DFT results

With rev-vdW-DF2, we obtain for atomic H adsorbed on Ir(111) precovered with 11.6 F per nm² (1.03 nm² cell) a shortest bond from adsorbate H to surface Ir of 1.60 Å.